compound & space group & system & functional & result \\
\hline
tetragonal Mo$_2$Tc$_3$Cu$_3$Zn$_4$ & P4/mmm & - & a learned potential, harmonic, on a structure that the potential relaxed and DFT didn't & lowest Γ-point optical phonon frequency from a machine-learned potential (negative if imaginary) 56 cm-1; highest Γ-point phonon frequency without LO-TO splitting (machine-learning potential) 258 cm-1; MLIP-predicted frequency of the softest cell-doubling mode (negative for an unstable mode) -22 cm-1; imaginary soft-mode frequency from an ML potential (most negative value, 0 if none) -22 cm-1; phonon ω$_{max}$ (MLIP) 288 cm-1 \\
trigonal Ba$_3$Bi$_2$ & P-3m1 & element: Ba & PET-MAD, harmonic (on a structure that the potential relaxed and DFT didn't) & lowest Γ-point optical phonon frequency from a machine-learned potential (negative if imaginary) 52 cm-1; highest Γ-point phonon frequency without LO-TO splitting (machine-learning potential) 98 cm-1; MLIP-predicted frequency of the softest cell-doubling mode (negative for an unstable mode) 27 cm-1; imaginary soft-mode frequency from an ML potential (most negative value, 0 if none) 0 cm-1; phonon ω$_{max}$ (MLIP) 120 cm-1; average phonon frequency from a machine-learning interatomic potential 71 cm-1 \\
cubic KCu$_3$Te$_3$ & Pm-3n & element: K & a learned potential, harmonic, on a structure that the potential relaxed and DFT didn't & lowest Γ-point optical phonon frequency from a machine-learned potential (negative if imaginary) 34 cm-1; highest Γ-point phonon frequency without LO-TO splitting (machine-learning potential) 229 cm-1; MLIP-predicted frequency of the softest cell-doubling mode (negative for an unstable mode) 20 cm-1; imaginary soft-mode frequency from an ML potential (most negative value, 0 if none) 0 cm-1; phonon ω$_{max}$ (MLIP) 229 cm-1; average phonon frequency from a machine-learning interatomic potential 111 cm-1 \\
rhombohedral CsSiBr$_3$ & R3m & - & PET-MAD, harmonic (on a structure that the potential relaxed and DFT didn't) & lowest Γ-point optical phonon frequency from a machine-learned potential (negative if imaginary) 33 cm-1; highest Γ-point phonon frequency without LO-TO splitting (machine-learning potential) 291 cm-1; MLIP-predicted frequency of the softest cell-doubling mode (negative for an unstable mode) 13 cm-1; imaginary soft-mode frequency from an ML potential (most negative value, 0 if none) 0 cm-1; phonon ω$_{max}$ (MLIP) 322 cm-1; average phonon frequency from a machine-learning interatomic potential 104 cm-1 \\